Within r2SCAN with hybrid band edges, the GaN/a-Sc0.8Hf0.2O1.6 interface (remark: a learned potential made the glass) is found to have a hole barrier of 1.134 eV.

Within r2SCAN with hybrid band edges, the GaN/a-Al0.9Y0.1O0.91N0.39 interface (remark: a learned potential made the glass) is found to have a hole barrier of 0.288 eV.

largely disordered Zr3Cr on amorphous HfSiO4 with 7 O/nm² between them was studied in r2SCAN with HSE06 band edges (remark: a learned potential made the glass; doubtful), where its hole barrier equals 4.893 eV.

Within r2SCAN with HSE06 band edges, W3Si deposited on a-ZrO2 (remark: a learned potential made the glass; doubtful) is found to have a hole barrier of 3.787 eV.